Computed values

Formula; Space group; System; Method; Remark; Hole effective mass (harmonic mean over directions) [m0]
Rb2SBr3I3; R3m; +3% shear strain between [0001] and [1-100]; GLLB-SC; doubtful; 0.913